Calculated properties

PdCo in P3m1, No. 156, substitutional Zn impurity at the Co site (ZnCo) (site 1 of 6), 16.7% Zn substitution by LDA (VWN) => D(E) averaged from about 0.4 eV below to about 0.4 eV above EF 1.120 states/eV per atom, spin polarisation near the Fermi level -44.82 %, total spin moment per cell 9.943 μB, highest spin moment of any atom 1.853 μB